We ran ωB97X-D3(BJ) on gaseous Au(PMe3)⁻ (singlet, in loosely held pieces, anion of: (trimethylphosphine)gold) and found that its zero point energy (ZPE) is 3.097 eV.
We ran ωB97X-D3(BJ) on gaseous Fe(NO)2⁺ (doublet, cation of: dinitrosyliron) and found that its zero point energy (ZPE) is 0.371 eV, its minimum harmonic frequency ω_min is 63 cm⁻¹ and its largest harmonic wavenumber is 2002 cm⁻¹.
We ran ωB97X-D3(BJ) on gaseous SiH2MeCl⁺ (doublet, cation of: chloro(methyl)silane) and found that its zero point energy (ZPE) is 1.431 eV, its minimum harmonic frequency ω_min is 138 cm⁻¹ and its largest harmonic wavenumber is 3249 cm⁻¹.
We ran ωB97X-D3(BJ) on gaseous Bi(SH) (name: (sulfanyl)bismuth) and found that its zero point energy (ZPE) is 0.232 eV.